Computed values

At the r2SCAN with HSE06 band edges + a hydrogenic model with r2SCAN's band mass level, arsenic at an interstitial site (As(i)) in bixbyite In2O3 (under the most favourable growth conditions for the dopant, Δμ_As = 0 eV relative to the elemental phase) (remark: a lower state may be missing; not checked against measurements) shows a formation energy in the +2 charge state with the Fermi level at the valence band maximum of -0.88 eV, a formation energy in the +1 charge state with the Fermi level at the valence band maximum of 1.62 eV and a formation energy in the 0 charge state with the Fermi level at the valence band maximum of 4.20 eV.
According to r2SCAN with HSE06 band edges, a boron-on-silicon substitution (BSi) in beta-MoSi2 (at the chemical-potential limit giving the lowest formation energy, Δμ(B) = -0.05 eV, Δμ(Si) = -0.03 eV (elemental references)) (remark: an unsure finite-size correction; not checked against measurements) has a formation energy in the -1 charge state with the Fermi level at the valence band maximum of 1.30 eV and a defect formation energy E^f for a mid-gap Fermi level of 1.03 eV.
At the r2SCAN+rVV10 with HSE06 band edges level, a cerium-on-molybdenum substitution (CeMo) in molybdenite (MoS2) (space group #194) (at the chemical-potential limit giving the lowest formation energy, Δμ(Ce) = -6.04 eV, Δμ(Mo) = -2.77 eV (elemental references)) (remark: not checked against measurements) shows a formation energy in the -1 charge state with the Fermi level at the valence band maximum of 4.55 eV, a formation energy in the -2 charge state with the Fermi level at the valence band maximum of 5.34 eV and a defect formation energy E^f for a mid-gap Fermi level of 3.81 eV.
According to r2SCAN with HSE06 band edges, substitutional chlorine (ClSi) in Si (at the chemical-potential limit giving the lowest formation energy, Δμ(Cl) = -1.8 eV, Δμ(Si) = 0 eV (elemental references)) (remark: the defect may not keep this charge in a larger cell; not checked against measurements) has a formation energy in the +3 charge state with the Fermi level at the valence band maximum of 3.98 eV.
According to r2SCAN with HSE06 band edges, a chromium-on-carbon substitution (CrC) in 4H-SiC (substitutional 2a site bonded to 4 Si, mean bond length at the site 1.89 Å, chemical-potential limit that minimises the formation energy, μ_Cr − μ_Cr(elemental) = -0.15 eV, μ_C − μ_C(elemental) = -0.27 eV) (remark: the defect may not keep this charge in a larger cell; an unsure finite-size correction; not checked against measurements) has a formation energy in the +4 charge state with the Fermi level at the valence band maximum of 3.77 eV.
According to r2SCAN with HSE06 band edges + a hydrogenic model with r2SCAN's band mass, a titanium-on-zinc substitution (TiZn) in ZnO (at the chemical-potential limit giving the lowest formation energy, Δμ(Ti) = -3.5 eV, Δμ(Zn) = 0 eV (elemental references)) (remark: not checked against measurements) has a formation energy in the +1 charge state with the Fermi level at the valence band maximum of -1.80 eV and a formation energy in the 0 charge state with the Fermi level at the valence band maximum of 0.71 eV.
According to r2SCAN with HSE06 band edges, fluorine at an interstitial site (F(i)) in orthorhombic Ta3N5 (with Δμ_F = -3.83 eV relative to the elemental phase) (remark: a lower state may be missing; not checked against measurements) has a formation energy in the +2 charge state with the Fermi level at the valence band maximum of -0.10 eV and a formation energy in the -1 charge state with the Fermi level at the valence band maximum of 3.04 eV.
At the r2SCAN with HSE06 band edges level, a hydrogen-on-nitrogen substitution (HN) in orthorhombic Si2ON2 (space group #36) (at the chemical-potential limit giving the lowest formation energy, Δμ(H) = -0.71 eV, Δμ(N) = -2.3 eV (elemental references)) (remark: an unsure finite-size correction; not checked against measurements) shows a formation energy in the -3 charge state with the Fermi level at the valence band maximum of 20.64 eV.